Simulation summary

Task: estimate the HSE result for S on Si's site next to a vacancy of Si in diamond cubic Si (space group Fd-3m) (charge -1, spin 1/2, about Cs symmetry, nucleus: Si with 4 Si at 2.37 to 2.43 Å, 2.43 Å from the atom with the most spin, mean of 2 alike) (remark: sensitive to the k-mesh).
Answer: net spin on the atom (in its Voronoi cell) 0.067 electrons, net s spin on the atom (in its PAW sphere) 0.007 electrons, net p spin on the atom (in its PAW sphere) 0.017 electrons and net d spin on the atom (in its PAW sphere) 0.003 electrons